{"formula": "orthorhombic MoW", "sg": "Cmme", "case": "-1% biaxial strain in the (010) plane", "xc": "PBE", "remark": "without LO-TO splitting", "ω_max(Γ) [cm^-1]": 255}